Simulation summary

Sc2GaN3 [P-3m1], (10-10) surface, 10.8 Å film by PBE → IP 4.30 eV
B3 ZnO, (110) surface, t_film = 6.4 Å by r2SCAN → IP 6.10 eV [experiment: ZnO (P63mc): ionisation energy = 7.92 eV]
PbSnSSe [R3m, no. 160], (11-20) surface, t_film = 8.4 Å by PBEsol → IP 4.49 eV
Bi3SbSeTe5 [Pm, no. 6], 2D slab, layer number N = 1 by HSE06@PBE (remark: doubtful) → IP 5.50 eV
rhombohedral Al4C3, (11-20) surface, t_film = 8.3 Å by PBEsol → IP 4.83 eV
In3AlAs4 [Cm], (010) surface, 4.2 Å film by LDA → IP 5.40 eV
ordered Cs0.5Rb0.5Cl0.5I0.5 [R3m, no. 160], (11-20) surface, t_film = 10.2 Å by PBEsol → IP 5.18 eV
PbSn4Te5 [I4/mmm, no. 139], (110) surface, t_film = 6.4 Å by PBEsol → IP 4.14 eV
zinc-blende SiGe [F-43m], (110) surface, 7.9 Å film, hydrogen-capped by r2SCAN → IP 4.70 eV
Li2AgSb [Cmcm, no. 63], (100) surface, t_film = 12.1 Å by SCAN → IP 3.40 eV
In2CS [P3m1], (11-20) surface, 5.7 Å film by PBEsol → IP 4.77 eV
GeSb2SeTe3 [R3m], sheet, 1 layer by r2SCAN+rVV10 (remark: doubtful) → IP 5.22 eV
ordered Ba0.5Sr0.5Cl2 [P4/mmm, no. 123], (101) surface, t_film = 8.2 Å by HSE06@PBE → IP 8.06 eV
alpha-cristobalite SiO2 [P41212], (001) surface, 7.0 Å film by PW91 → IP 8.13 eV [experiment: SiO2 (amorphous): ionisation energy = 9.4 eV]
SnZnSe2 [R3m, no. 160], 2D slab, layer number N = 1 by PBE (remark: doubtful) → IP 5.28 eV
SnPS3 [R-3, no. 148], 2D slab, 2-layer by SCAN → IP 5.94 eV